With CCSD(T)//ωB97X-D3(BJ), we obtain for the gas-phase ion-pair formation e⁻ + Zr(NMe2)(OH) → Zr(OH)⁺ + NMe2⁻ + e⁻ (remark: not checked against measurements; a ground state's spin is unsure) a thermochemical threshold energy at 0 K of 9.57 eV.
With B2GP-PLYP-D3(BJ)//ωB97X-D3(BJ), we obtain for dissociative electron attachment to gas-phase Zr(O)H yielding ZrH⁻ + O (remark: not checked against measurements; spin-contaminated) a thermochemical threshold energy at 0 K of 7.47 eV.
With r2SCAN-D4//ωB97X-D3(BJ), we obtain for dissociative electron attachment to gas-phase WO(NH$_{2}$)$_{2}$ producing WO(NH$_{2}$)⁻ and NH$_{2}$ (remark: not checked against measurements; a ground state's spin is unsure) a thermochemical threshold energy at 0 K of 3.46 eV.
Calculations on the gas-phase dissociative electron attachment e⁻ + BMe2(OAc) → BMe2 + OAc⁻ with CCSD(T)//ωB97X-D3(BJ) (remark: not checked against measurements) yield a thermochemical threshold energy at 0 K of 2.54 eV.
Calculations on the gas-phase dissociative ionization e⁻ + CoCp2 → CoCp + Cp⁺ + 2 e⁻ with PBE0-D3(BJ)//ωB97X-D3(BJ) (remark: not checked against measurements; a ground state's spin is unsure) yield a thermochemical threshold energy at 0 K of 11.76 eV.
Calculations on the dissociation of an isolated GeCl(NH$_{2}$) molecule into Ge(NH$_{2}$) and Cl⁻ upon capture of a free electron with CCSD(T)//ωB97X-D3(BJ) (remark: not checked against measurements) yield a thermochemical threshold energy at 0 K of 0.62 eV.
Calculations on the gas-phase dissociative ionization e⁻ + Li(dmae) → Li + dmae⁺ (rearranged) + 2 e⁻ (dmae: 2-dimethylaminoethoxo) with r2SCAN-D4//ωB97X-D3(BJ) (remark: not checked against measurements) yield a thermochemical threshold energy at 0 K of 9.03 eV.
Calculations on the gas-phase dissociative electron attachment e⁻ + PPhCl2 → PCl2 + Ph⁻ with B2GP-PLYP-D3(BJ)//ωB97X-D3(BJ) (remark: not checked against measurements) yield a thermochemical threshold energy at 0 K of 2.39 eV.
Calculations on the gas-phase ion-pair formation e⁻ + AcOnBu → CH3C(O)OCH2⁻ + nPr⁺ (rearranged) + e⁻ (parent molecule: butyl acetate) with B2GP-PLYP-D3(BJ)//ωB97X-D3(BJ) (remark: not checked against measurements) yield a thermochemical threshold energy at 0 K of 10.40 eV.
With r2SCAN-D4//ωB97X-D3(BJ), we obtain for the gas-phase dissociative electron attachment e⁻ + MgH(iPr) → MgH + iPr⁻ (remark: not checked against measurements) a thermochemical threshold energy at 0 K of 2.24 eV.
With ωB97M-V//ωB97X-D3(BJ), we obtain for the gas-phase dissociative electron attachment e⁻ + Ru(allyl)2(cod) → Ru(allyl)(cod) + allyl⁻ (cod: 1,5-cyclooctadiene) (remark: not checked against measurements) a thermochemical threshold energy at 0 K of 1.97 eV.
Calculations on the gas-phase dissociative ionization e⁻ + CoCp(CO)2 → CoCp(CO)⁺ + CO + 2 e⁻ with B2GP-PLYP-D3(BJ)//ωB97X-D3(BJ) (remark: not checked against measurements; the double hybrid and the other functionals disagree; a ground state's spin is unsure) yield a thermochemical threshold energy at 0 K of 10.32 eV.
Calculations on the gas-phase reaction e + SiCl$_{3}$(OCH$_{2}$CF$_{3}$) → SiCl$_{2}$(OCH$_{2}$CF$_{3}$) + Cl⁺ + 2e with ωB97M-V//ωB97X-D3(BJ) (remark: not checked against measurements) yield a thermochemical threshold energy at 0 K of 17.84 eV.
With r2SCAN-D4//ωB97X-D3(BJ), we obtain for e + WCl$_{5}$(C$_{2}$H$_{4}$) → C$_{2}$H$_{4}$ + WCl$_{5}$+ + 2e (dissociative ionization, gas phase) (remark: not checked against measurements) a thermochemical threshold energy at 0 K of 8.67 eV.
With r2SCAN-D4//ωB97X-D3(BJ), we obtain for the gas-phase dissociative ionization e⁻ + HfF2(NMe2) → HfF(NMe2)⁺ + F + 2 e⁻ (remark: not checked against measurements) a thermochemical threshold energy at 0 K of 13.31 eV.
With PBE0-D3(BJ)//ωB97X-D3(BJ), we obtain for the dissociation of an isolated GeF$_{4}$ molecule into GeF$_{3}$ and F⁻ upon capture of a free electron (remark: not checked against measurements) a thermochemical threshold energy at 0 K of 1.86 eV.
With B2GP-PLYP-D3(BJ)//ωB97X-D3(BJ), we obtain for the ClOF⁺ + O + 2e⁻ channel in electron ionization of gaseous ClO$_{2}$F (remark: not checked against measurements) a thermochemical threshold energy at 0 K of 13.76 eV.
With CCSD(T)//ωB97X-D3(BJ), we obtain for the gas-phase dissociative electron attachment e⁻ + Sr(OH)2 → Sr(OH)⁻ + OH (remark: not checked against measurements) a thermochemical threshold energy at 0 K of 3.61 eV.
With ωB97M-V//ωB97X-D3(BJ), we obtain for the gas-phase ion-pair formation e⁻ + n-Si4H10 → SiH3SiH2SiH2⁺ + SiH3⁻ + e⁻ (parent molecule: tetrasilane) (remark: not checked against measurements) a thermochemical threshold energy at 0 K of 8.52 eV.
With B2GP-PLYP-D3(BJ)//ωB97X-D3(BJ), we obtain for dissociative electron attachment to gas-phase Hf(NCO)$_{4}$ producing Hf(NCO)$_{3}$⁻ and NCO (remark: not checked against measurements) a thermochemical threshold energy at 0 K of 4.27 eV.
Calculations on the gas-phase dissociative ionization e⁻ + MoCpCl(CO) → MoCp(CO) + Cl⁺ + 2 e⁻ with PBE0-D3(BJ)//ωB97X-D3(BJ) (remark: not checked against measurements; a ground state's spin is unsure) yield a thermochemical threshold energy at 0 K of 17.46 eV.
With CCSD(T)//ωB97X-D3(BJ), we obtain for the gas-phase dissociative electron attachment e⁻ + Te(SiMe3)F → Te(SiMe3)⁻ + F (remark: not checked against measurements) a thermochemical threshold energy at 0 K of 1.21 eV.
Calculations on the reaction SiH(OH)$_{3}$(g) + e⁻ → SiH(OH)$_{2}$(g) + OH⁻(g) with r2SCAN-D4//ωB97X-D3(BJ) (remark: not checked against measurements) yield a thermochemical threshold energy at 0 K of 3.92 eV.
Calculations on the gas-phase ion-pair formation e⁻ + InMe2(OAc) → InMe2⁺ + OAc⁻ + e⁻ with B2GP-PLYP-D3(BJ)//ωB97X-D3(BJ) (remark: not checked against measurements) yield a thermochemical threshold energy at 0 K of 7.19 eV.